ordered Hf$_{0.25}$Zr$_{0.25}$Ti$_{0.5}$Si (space group No. 6) was studied in DFT-PBE, where its shortest Hf–neighbor distance in the first coordination shell equals 2.668 Å and its longest Hf bond length in the first coordination shell equals 2.838 Å.